Calculated properties

r²SCAN+rVV10 gives the band of the bend of NH bonded to two Si (mixed with the antisymmetric Si-N stretch of NH bonded to two Si; the 2nd highest in wavenumber of 3 such; one mode per cell) at the reacting site after the step N-H* + HfBr4 → N-HfBr3* + HBr on β-Si3N4(0001) (NH2: 6.0 nm⁻², NH: 6.0 nm⁻²) (1.5 nm² cell) (remark: not checked against measurements; the product may have lower forms) an integrated IR absorption intensity per cell, polarised along the surface normal of 12 km/mol.
DD-r²SCAN gives Ba_Hf–F_O in monoclinic hafnium oxide (on the O site with 3 Hf neighbours at a mean 2.08 Å, net spin 1 μB at charge 0 and 0 μB at charge -1) (remark: one charge is never the lowest (negative U); the host also self-traps holes; from an extrapolated curve; such barriers missed their lab check, and real ones can be far lower) a height of the crossing point above the initial-state minimum in the configuration coordinate diagram, hole capture at q = -1 of 0.09 eV.
HSE06+D3(BJ)//r²SCAN+rVV10 gives a 4-atom Zn cluster on α-cristobalite SiO2(101) with 4.9 single silanols per nm² (unreacted with the surface) (remark: the same calculation in r2SCAN+rVV10 missed its lab check; the flat form isn't level) a relative energy of the upright or heaped isomer with respect to the flat-lying isomer of -0.29 eV.
r²SCAN+rVV10 gives hexafluorobutadiene adsorbed on bare GaN(10-10) (coverage 1.01 per nm², intact) an E_def(surface) of 2.35 eV, an adsorbate preparation energy of 6.92 eV, a ΔE_int of the deformed adsorbate and slab of -12.83 eV and a dispersion component of the adsorption energy from the nonlocal correlation functional of -0.59 eV.
DD-r²SCAN gives Ga on Si's site next to Te on Si's site in diamond cubic Si (Fd-3m) (net spin 0 μB at charge +1 and 1 μB at charge 0) (remark: depends on the cell's size; such barriers missed their lab check, and real ones can be far lower) a Marcus-theory energy barrier to electron capture, initial charge +1 of 0.08 eV.
r²SCAN gives vacancy-assisted calcium migration in copper dialuminide (CuAl2) (I4/mcm, no. 140) (on Al's site, paired with a vacancy of Al) (remark: not checked against measurements; an upper bound; activation energies built on it missed their lab check) an activation energy for migration within the (110) plane of 2.03 eV, an upper bound on the barrier to 3D long-range migration, Em of 2.34 eV and a peak energy of the highest impurity–vacancy exchange step, measured from the most strongly bound impurity–vacancy pair of 1.47 eV.
ωB97M-V//ωB97X-D3(BJ) gives the post-reaction complex for the gas-phase silyl transfer NbBr5 + Si2Cl6 → Nb(SiCl3)Br4 + SiBrCl3 (singlet) (remark: not checked against measurements) a 298 K enthalpy referenced to the isolated reactants of -22.7 kJ/mol.
r²SCAN gives C at the Si site near the SiO2/polar 4H-SiC interfaces, model no. 3 (0.8 Å into the 4H-SiC from interface 1, the Si face, (0001), of 4H-SiC against SiO2, at a site bonded to 3 C + 1 O, Fermi level at the VBM of 4H-SiC, against graphite and Si) (remark: one site in one model; not checked against measurements) a defect formation energy in charge state +1 of 5.66 eV, a defect formation energy in charge state 0 of 5.36 eV, a defect formation energy in charge state -1 of 7.19 eV and a defect formation energy in charge state -2 of 9.84 eV.
r²SCAN+rVV10 predicts that a vacuum-separated ZrO2 (001) slab containing 6 cation layers and constructed from the monoclinic structure (space group P21/c) (2×1 cell, bare, doped with 1 Ta for Zr and 1 N for O per 54 Å² cell, dopants in the middle layers) (remark: not checked against measurements) has an average bond-vector change from doping in the 1-from-surface cation layer, both-face mean of 0.02 Å, an average bond-vector change from doping in the 2-from-surface cation layer, both-face mean of 0.04 Å and an average bond-vector change from doping in the 3-from-surface cation layer, both-face mean of 0.06 Å.
GGA-PBEsol gives AlN with dual cation substitution by Zn (16.7%) and Hf (16.7%) in the layered-hexagonal (h-BN-type) phase, layers held planar (clamped to the wurtzite phase's (0001) plane at -1% biaxial strain, one quasi-random Al32Zn8Hf8N48 cell) (remark: not checked against measurements) a ΔE vs. wurtzite film of 349.3 meV per formula unit.
DD-RSH-CAM gives Bi_P in zinc-blende aluminum phosphide an emission bandwidth at 300 K for electron capture by a center of charge +1 of 0.35 eV.
r²SCAN ΔSCF on HSE06 geometries gives a Si atom (bonded to 4 Si at 2.33 to 2.47 Å; 4.1 Å from the defect's centre; 5.2 Å into the Si from the interface) at interstitial H (charge -1; 7.4 Å into the Si from the interface) in a stack of (001)Si/Si4O5N2 structure (remark: atoms' shifts narrowly missed their lab check; one small model of the interface; the frozen core made Si's shifts 12% too large in test molecules) a Si 2p XPS chemical shift from the mean binding energy inside the defect-free silicon of -0.84 eV.
harmonic transition-state theory on rev-vdW-DF2 predicts that the surface step HCl* + O* → OH* + Cl* over Al-terminated Ni2Al3(10-11) (remark: this method missed its lab check on barriers) has a log₁₀(k1/s⁻¹), forward step, per site with θ = 1 for each adsorbed reactant, T = 200 °C of 11.9, a log₁₀(k1/s⁻¹), forward step, per site with θ = 1 for each adsorbed reactant, T = 300 °C of 11.8, a log₁₀(k1/s⁻¹), forward step, per site with θ = 1 for each adsorbed reactant, T = 400 °C of 11.8 and a 300 °C reverse rate constant per site at unit coverages, log10(k/s⁻¹) of 1.1.
HISS gives Ag_Ga in gallium arsenide (GaAs) (net spin 2 μB at charge 0 and 1 μB at charge -1) (remark: such values missed their lab check) a vertical emission energy for radiative capture of an electron by the defect in charge state 0 of 1.21 eV, an E_abs for electron photoemission to the conduction band from q = -1 (vertical) of 1.46 eV, a vertical emission energy for radiative hole capture at charge state -1 of 0.26 eV and a vertical photoionisation energy for hole release from charge state 0 of 0.51 eV.
r²SCAN gives an In atom (neighbours O at 2.09, 2.12, 2.13 and 2.24 Å; H at 2.12 Å; nearest metal Ga at 3.27 Å; 2.12 Å from the defect) at an O vacancy holding one H (charge 0; as H on metal; the missing O was bonded to 3 In and 1 Zn; nearest metals Zn at 1.8 Å, In at 1.9 Å, In at 2.3 Å, In at 2.3 Å and Ga at 3.5 Å) in amorphous InGaZnO4 (remark: a learned potential made the glass; it may ionize in a larger cell; this form is never the stable one in HSE06) a s-projected atomic spin population (PAW sphere) of 0.011 electrons, a p-orbital spin population in the atom's PAW sphere of 0.014 electrons and a spin-up minus spin-down d occupation in the atom's PAW sphere of 0.004 electrons.
r²SCAN+rVV10 gives a Se vacancy with added F near the interface of h-BN on monolayer WSe2 (1.6 Å into the monolayer WSe2 from interface 1) (remark: one site in one model; includes a wider rearrangement of the stack; the same calculation in HSE06 missed its lab check) a trap energy above the valence band of 1L WSe2, +1/0 transition of 0.68 eV and a trap energy above the valence band of 1L WSe2, 0/-1 transition of 1.30 eV.
HSE06+D3(BJ)//r²SCAN+rVV10 gives Mo_4 on clean monoclinic WO3(001) (lowest form found, unreacted with the surface) (remark: the same calculation in r2SCAN+rVV10 missed its lab check; an atom lies within the surface; rests on an intact structure that is metastable against reacting with the surface) an Eb = [n E_adatom/slab − E_cluster/slab − (n − 1) E_slab]/n of -0.08 eV.
PBEsol on HSE06 geometries gives Pd on Zr's site in monoclinic ZrO2 (P21/c) (charge +2, spin 1, about C1 symmetry, nucleus: Zr with 7 O at 2.03 to 2.33 Å, 2.33 Å from the atom with the most spin) (remark: hardly checked against measurements for such a metal; a lower, rearranged state exists; the isotropic part lacks core polarization) a ⁹¹Zr anisotropic hyperfine coupling constant b (A∥ = a + 2b) of -0.43 MHz.
RPBE gives ZnTe (F-43m) (in shear on (111) along [1-10], other stresses relaxed) a true shear stress τ at γ = 1.4% of 0.24 GPa, a true shear stress τ at γ = 3.5% of 0.59 GPa, a true shear stress τ at γ = 7% of 1.17 GPa, a true shear stress τ at γ = 10.5% of 1.70 GPa, a true shear stress τ at γ = 14% of 2.17 GPa and a true shear stress τ at γ = 17.5% of 2.58 GPa.
optB88-vdW//rev-vdW-DF2 predicts that H adatom on Ru(0001) with 1.9 MeCp per nm² preadsorbed (1.59 nm² cell) (remark: the same calculation in rev-vdW-DF2 missed its lab check on clean surfaces) has an E_form (ref. H2(g)) of -0.58 eV.
r²SCAN ΔSCF on r²SCAN+rVV10 geometries gives a Hf atom (bonded to 4 Cl, and to 2 O of the surface) of intact adsorbed HfCl4 on hydroxylated (0001) surface of hexagonal La2O3 with 10.0 OH groups per nm² (coverage 0.83 per nm²) (remark: its lab check passed, but had no case like this; one of several forms of this termination; the surface is metastable, as it has a lower form; its calibration, in a metal, may not carry over; a bond of the surface opens; a little less sure, as it converged slowly; less sure for a transition metal in a compound) a Hf 4f7/2 BE (vs. E_vac of the adsorbate-free surface, one-point calibration to experiment) of 20.28 eV.
r²SCAN gives an O atom (bonded to 2 In and 1 Ga; 3.64 Å from the defect) at interstitial H (charge +1; as a hydroxyl; nearest metals In at 2.5 Å, Ga at 2.6 Å, In at 2.6 Å, Ga at 2.8 Å and In at 2.8 Å) in amorphous indium-gallium oxide (2:1 In:Ga) (remark: not checked against measurements; a learned potential made the glass; without the cell's charged background, about 0.2 eV higher per unit of positive charge; with the core hole its sign may differ) an O 1s BE shift (initial state only) vs. mean O BE of the defect-free film of -0.45 eV and a ΔEB(O 1s, initial state) with respect to the same site in the defect-free cell of 0.16 eV.
r²SCAN gives a Zn atom (bonded to 4 O; 3.92 Å from the defect) at interstitial H (charge -1; as H on metal; nearest metals In at 1.8 Å, Zn at 1.8 Å, Zn at 2.8 Å, Zn at 2.9 Å and Zn at 3.0 Å) in amorphous indium-zinc oxide (1:5 In:Zn) (remark: such values missed their lab check; a learned potential made the glass; usually not the lowest form at this charge) a nuclear quadrupole coupling constant C_Q of ⁶⁷Zn of -21.6 MHz and an asymmetry parameter of the nuclear quadrupole interaction of 0.23.
LC-ωPBE-D3(BJ)/SMD//B3LYP-D4 predicts that the aqueous-phase reaction of OH⁻ and N(CH3)4⁺ with the silicon cluster model SiHF2-SiH3 that breaks the Si–Si bond (3 further explicit waters, etchant at 1 mol/L, its parts already together, associative path) (remark: this method missed its lab check) has a ΔG‡(25 °C, largest rise from reactants or any earlier minimum) of 69.6 kJ/mol and a base-10 logarithm of the per-bond Eyring rate in s⁻¹ at 25 °C and a pre-associated etchant concentration of 1 mol L⁻¹ of 0.6.